Cs2SbOF5 (space group I4mm, tetragonal), (100) slab, 6.3 Å thick / r2SCAN+D3(BJ) / calculated band gap: 4.16 eV
Cs2CuMnI2Cl4 (space group Fmmm, orthorhombic) / DFT-r2SCAN / density: 4.058 g/cm³ / mean distance to the nearest neighbour: 2.670 Å / lattice constant a: 9.895 Å / lattice constant b: 11.15 Å / lattice constant c: 11.56 Å / mean distance from Cl to its nearest neighbour: 2.301 Å
NbPt6Sn (space group P4/mmm), neutral Pt vacancy (next to 4 Nb and 8 Pt), 32-atom cell / BEEF-vdW / density of states within about 0.4 eV of the Fermi level: 0.586 states/eV per atom
ordered Mg0.2Hg0.8Se (space group I-4m2, tetragonal) / DFT-PBEsol / shear modulus (Hill average): 14.09 GPa / Young's modulus (Hill average): 38.65 GPa / elastic constant C11: 75.65 GPa / elastic constant C12: 32.55 GPa / elastic constant C13: 44.81 GPa / elastic constant C33: 57.51 GPa
Sc2TiZn3 (space group P4/mmm, tetragonal), (110) slab, 13.7 Å thick / DFT-PBEsol / surface energy: 1.61 J/m²
NbPtGe (space group Pnma, orthorhombic), (001) slab, 11.2 Å thick / r2SCAN+SOC / density of states within about 0.2 eV of the Fermi level: 0.593 states/eV per atom
Ta3WSeTe7 (space group Cm) / r2SCAN+rVV10 / lattice constant c: 27.89 Å / density: 8.918 g/cm³ / mean distance to the nearest neighbour: 2.751 Å / mean distance from Se to its 3 nearest neighbours: 2.600 Å
HfGaAl (space group P4/nmm), (100) surface, 5.8 Å film / PET-MAD-S 1.6 (machine-learned potential) / surface energy: 1.79 J/m²
FeCo2 (space group C2/m, monoclinic), (110) slab, 3.4 Å thick / DFT-r2SCAN / work function: 4.09 eV
Ti2NbAl9 (space group Immm, orthorhombic) / DFT-r2SCAN / density of states within about 0.4 eV of the Fermi level: 0.343 states/eV per atom
YbPt3 (space group Pm-3m, cubic), (111) slab, 7.0 Å thick / SOGGA / work function: 4.38 eV
Ca2MnSbO6 (space group C2/m, monoclinic) / DFT-PBEsol (remark: not the ground state; doubtful) / calculated widest gap near the Fermi level: 0.506 eV
LaYScAlO6 (space group R3, rhombohedral) / SevenNet-l3i5+D3(BJ) (machine-learned potential) / shear modulus (Hill average): 65.69 GPa / Young's modulus (Hill average): 171.7 GPa / elastic constant C11: 280.4 GPa / elastic constant C12: 115.7 GPa / elastic constant C13: 85.52 GPa / elastic constant C33: 219.1 GPa
NiAs-type TiS, point defect Li_Ti, 1 out of 18 / DFT-r2SCAN / substitution energy: 0.22 eV
Ag10FeCu5 (space group I4mm, tetragonal), two widely spaced dopants / DFT (LDA) / density of states within about 0.4 eV of the Fermi level: 0.497 states/eV per atom / spin polarisation near the Fermi level: -42.50 % / net spin moment of the cell: 5.8 μB / largest spin moment on one atom: 3.010 μB
Sr2ZnO3 (space group Pnma), P substituting for O (site 1 of 3), 1 in 24 / DFT-r2SCAN / lattice constant a: 7.308 Å / lattice constant b: 3.528 Å / lattice constant c: 13.95 Å / mean distance from the doped site to its 2 nearest neighbours: 2.251 Å / change in volume per atom: 2.678 %